DFT results

| formula | symmetry | case | theory | energy change on hydrolysis to give NH3 [eV per H₂O] |
|---|---|---|---|---|
| CaNiBN | #129 | anion: N | r2SCAN meta-GGA | -2.99 |